At the DFT (PBE) level, the (10-10) surface of BaTaS3 (P63/mmc) (5.9 Å film) (remark: doubtful: it includes the strain energy of another functional's geometry) shows a specific surface energy of 0.29 J/m^2.
At the DFT (PBE) level, neutral antisite Te on the Ni sublattice (Te_Ni) in hexagonal nickel(II) telluride (32-atom simulation cell, +0.5% equibiaxial strain parallel to (0001)) shows a density of states within about 0.4 eV of the Fermi energy of 0.625 states/eV per atom.